compound & case & method & remark & average distance from Hf to its nearest neighbors [Å] & off-site displacement of the hafnium atom [Å] & ⟨d$_{NN}$⟩ of the replaced atom in the pure host [Å] \\
\hline
Hf_Ge-doped rutile-type GeO$_{2}$ (P42/mnm) at 2.08% Ge-site occupancy (7.5×10^20 cm^-3) & periodic array of neutral dopants, at the undoped r2SCAN lattice, site symmetry mmm & r2SCAN & not checked against measurements & 2.019 & 0.00 & 1.888 \\